DFT results

Formula  Space group  Case  Functional  M_tot per cell [μ_B]  Largest single-site spin moment (m_max) [μ_B]
InGaZnO4  R3m, No. 160  Sr_In center, 1-in-4 replacement  BEEF-vdW  0.999  0.075
CaY2ZrO6  R3  Ba substituting for Y (site 2 of 2), 1 in 8  MGGAC  0.997  0.120
CuRhF6  R-3, No. 148  Bi_Rh center, 1-in-4 replacement  DFT (PBEsol)  7.999  0.795
Fr2KFeF6  Fm-3m  Rb dopant on a K site, 1/4 substitution  DFT (PBEsol)  20  4.143